Simulation summary

When Mo2C (space group Pbcn) is calculated with r2SCANh, the E_form is -0.1 eV atom⁻¹. Measurements on it find a formation enthalpy of -52.3 kJ/mol, or -0.181 eV/atom (orthorhombic, 298 K). We ran PBE0 on celestine (strontium sulphate) and found that its E_form is -2.3 eV atom⁻¹. In experiments on SrSO4 (Pnma), the formation enthalpy is -345.3 kcal/mol (celestite, 298 K). When potassium copper gallium selenide (K2CuGa3Se6) (space group C2/c, monoclinic) is calculated with B3LYP, the E_form is -1.0 eV atom⁻¹. We ran optB86b-vdW on Na2Ga2GeS6 (space group Fdd2, orthorhombic) and found that its E_form is -0.9 eV atom⁻¹.